Calculated properties

* ZrTiS$_6$ in Pm: LDA excess enthalpy over a mechanical mixture of P21/m ZrS$_3$ and P21/m TiS$_3$ 16.78 meV atom⁻¹, maximum zone-centre phonon frequency ω$_{max}$ of the modelled cell 531.3 cm-1